| Compound | Symmetry | System | Functional | Remark | Result |
|---|---|---|---|---|---|
| rutile cell of 8 TiO₂ formula units with 1 Ti replaced with Er and 1 H inserted interstitially | - | stress-free P1 cell, most stable atomic arrangement found, axes from the ideal rutile unit cell (a ≤ b) | DFT (LDA) | the same calculation in PBEsol on the r2SCAN+rVV10 structure missed its lab check | clamped-ion permittivity ε_∞,a 6.42; bb component of the electronic dielectric tensor 6.50; optical dielectric constant along the c axis 7.26 |
| bare (110) face of molybdenum | - | reaction ZnEt2 → ZnEt* + Et* (ZnEt2 = diethylzinc) at a full inhibitor layer of aniline (bound by aniline → C6H6N* + ½ H2; 2.6 per nm²), less one molecule per cell,, lateral cell area: 1.54 nm² | optB88-vdW//r²SCAN+rVV10 | not checked against measurements | reaction energy from the separated reactants to the adsorbed products -2.02 eV |
| gaseous Ni(CNMe)⁻ | - | doublet, anion of: (methyl isocyanide)nickel | ωB97X-D3(BJ) | - | zero-point energy E_ZP 1.243 eV; lowest harmonic wavenumber ν̃_min 109 cm-1; maximum harmonic vibrational wavenumber 3091 cm-1 |
| dissociation of adsorbed SiCl₃CH₃ into adsorbed SiCl₂CH₃ and Cl on Ni(111) | - | - | r²SCAN+rVV10//rev-vdW-DF2 | the same calculation in rev-vdW-DF2 missed its lab check | transition-state energy relative to the adsorbed reactant 0.38 eV; transition-state energy relative to the gas-phase reactant -0.24 eV |
| N-terminated rock-salt TiN(111) / bcc Mo(110) junction | - | stack given from the bottom up, 9/10 in-plane cell matching, maximum strain 0.7%, parallel close-packed rows | DFT-r2SCAN | an idealized interface | net Bader charge per unit area of the lower TiN -9.8 e/nm²; electrons lost per unit area by the upper Mo (Bader analysis, negative if gained) 9.8 e/nm² |
| gaseous La(iPr-fmd)2 | - | name: bis(N,N'-diisopropylformamidinato)lanthanum | ωB97M-V//ωB97X-D3(BJ) | - | ΔE_relax (cation, neutral geometry → cation geometry) -0.23 eV |
| dissociation of adsorbed CH₃C(CH₂)NH₂ into adsorbed CH₃C(CH₂)NH and H on Cu(111) | - | - | rev-vdW-DF2 | this method missed its lab check | transition-state energy relative to the adsorbed reactant 1.25 eV; transition-state energy relative to the gas-phase reactant 0.40 eV |
| amorphous InGaZnO_x (In/Ga/Zn molar ratio 1/1/2) | - | Zn atom (neighbours O at 1.93, 1.96, 2.00 and 2.02 Å; nearest metal Zn at 2.92 Å; 3.73 Å from the defect) at interstitial H (charge +1; as a hydroxyl; nearest metals Zn at 2.2 Å, Zn at 2.4 Å, Zn at 2.5 Å, Ga at 2.5 Å and In at 2.7 Å) | HSE06 on r²SCAN geometries | such values missed their lab check; a learned potential made the glass | QCC C_Q for Zn-67 -19.9 MHz; quadrupole asymmetry parameter η 0.83 |
| gas-phase ion-pair formation e⁻ + SnF4(NCMe) → SnF3(NCMe)⁺ + F⁻ + e⁻ | - | NCMe: acetonitrile | B2GP-PLYP-D3(BJ)//ωB97X-D3(BJ) | not checked against measurements | 0 K thermochemical threshold energy 8.76 eV |
| cubic ZrN | Fm3̄m | Si replacing Zr | DFT-r2SCAN | - | Bader charge on Si 2.73 e; magnetic moment on the Si atom 0.0 μ_B; relaxation volume -6.3 Å³; closest Si-N contact 2.02 Å |
| monoclinic InAl₇N₈ | Cm | C replacing In, ordered phase of the alloy | DD-RSH-CAM | a charge may not be stable; this method missed its lab check on levels | PL band width W(300 K) for hole capture by the 0 state 0.78 eV |
| a-SiO₂ (4.1 OH/nm²) | - | tricarbonyl(cycloheptatriene)molybdenum adsorbed on a full inhibitor layer of butylphosphonic acid (bound by BuPO3H2 + OH* → PC4H10O3* + H2O; 3.4 per nm²), lateral cell area: 1.45 nm² | optB88-vdW//r²SCAN+rVV10 | not checked against measurements; one patch of a glass that a learned potential made; the slab has a lower form | adsorption energy of the intact molecule, negative when bound -0.98 eV |
| bare (110) face of tungsten | - | tetrakis(dimethylamido)zirconium adsorbed on a full inhibitor layer of bis(dimethylamino)dimethylsilane (bound by SiMe2(NMe2)2 → SiC4H12N* + C2H6N*; 1.3 per nm²), lateral cell area: 1.48 nm² | optB88-vdW//r²SCAN+rVV10 | not checked against measurements | adsorption energy of the intact molecule, negative when bound -0.97 eV |
| tetragonal WSi₂ | I4/mmm | Na replacing W | DFT-r2SCAN | not checked against measurements; may not be converged with the cell's size | E_sol(Na), μ_Na = E_bulk(Na), μ_W = E_bulk(W) 4.34 eV |
| F on O's site in amorphous In-Zn oxide (In:Zn = 1:1) | - | at an O site originally bonded to Zn at 1.95 Å, In at 2.07 Å, Zn at 2.08 Å, In at 2.14 Å | HISS | a learned potential made the glass; not checked against measurements; one site in one model | ΔE_rxn of O vacancy filling (½F₂ reference, charge 0 → +1, E_F = E_C, negative when favored) -4.52 eV; ΔE_rxn of O vacancy filling (½F₂ reference, charge +2 → +1, E_F = E_C, negative when favored) -5.39 eV |
| amorphous In-Ga-Zn oxide (In:Ga:Zn = 5:1:3) | - | O atom (bonded to 3 In and 1 Zn; 2.70 Å from the defect) at an O vacancy holding one H (charge +1; as H on metal; the missing O was bonded to 2 In and 2 Zn; nearest metals Zn at 1.7 Å, In at 2.5 Å, In at 2.7 Å, Zn at 2.8 Å and Ga at 3.1 Å) | LAK on r²SCAN geometries | such values missed their lab check; a learned potential made the glass; includes a lasting rearrangement of the glass | C_Q(¹⁷O) 1.75 MHz |
| OH adsorbate on the (010) face of fluorinated β-Ga₂O₃, 2.9 terminal F/nm² and 8.7 bridging F/nm² | - | 0.73 intact molecules per nm² | r²SCAN+rVV10 | the surface is metastable, as it has a lower form | E_def,surf 0.30 eV; adsorbate distortion energy 0.06 eV; interaction energy of the deformed adsorbate and surface -1.83 eV; nonlocal dispersion contribution to the adsorption energy -0.10 eV; ΔZPVE upon adsorption 0.10 eV; highest adsorbate harmonic frequency 2769 cm-1 |
| bond scission in adsorbed N₂H₄ to give 2 NH₂* on Ru(101̄5) | - | - | RPBE//rev-vdW-DF2 | - | transition-state energy relative to the adsorbed reactant 0.27 eV; transition-state energy relative to the gas-phase reactant -0.92 eV |
| electron-impact ion-pair formation from gas-phase RuH(PF₃)₄ giving Ru(PF₃)₄⁺ and H⁻ | - | - | ωB97M-V//ωB97X-D3(BJ) | not checked against measurements | 0 K thermochemical threshold energy 9.42 eV |
| monoclinic (P21/c) ZrO2 with La on 3.12% of the cation sites, Gd on 3.12% of the cation sites and compensating vacancies on 1.56% of the O sites | - | stress-free, one quasi-random Zr30LaGdO63 cell | HSE06 on r²SCAN+rVV10 geometries | not checked against measurements | energy above the polar orthorhombic phase (Pca2_1) -43.0 meV per formula unit |
| one Fe atom on free-standing monolayer h-BN with a 21.8° tilt boundary of pentagons and heptagons, with B-B bonds | - | - | r²SCAN+rVV10 | this method missed its lab check | adsorption energy at the most stable site, relative to the isolated atom (positive = bound) 1.20 eV; E_TS (through-sheet penetration, free atom = 0) 0.63 eV; E_f at the lowest-energy site (μ_Fe = bulk Fe) 3.69 eV; energy at the through-sheet saddle point with respect to bulk iron 5.52 eV; ΔE at the most stable site, relative to an adatom on the defect-free sheet -0.80 eV; energy at the through-sheet saddle point with respect to an adatom on the defect-free sheet 1.03 eV |
| beta-Si₃N₄ | - | H interstitial paired with the O interstitial, charge 0, spin 1/2, about C1 symmetry, nucleus: Si with 4 N at 1.72 to 1.74 Å, 3.04 Å from the atom with the most spin | r²SCAN on HSE06 geometries | this charge is never the stable one | Voronoi spin population of the atom 0.000 electrons |
| amorphous InGaZnO_x (In/Ga/Zn molar ratio 1/2/1) | - | O atom (bonded to 1 In and 2 Ga at 1.87 to 2.09 Å), quenched, defect-free, sample ID 3 | HSE06 on r²SCAN geometries | such values missed their lab check; a learned potential made the glass | C_Q(¹⁷O) 5.19 MHz |
| gaseous ReHF5 | - | - | ωB97M-V//ωB97X-D3(BJ) | - | lowest-energy spin multiplicity 2 |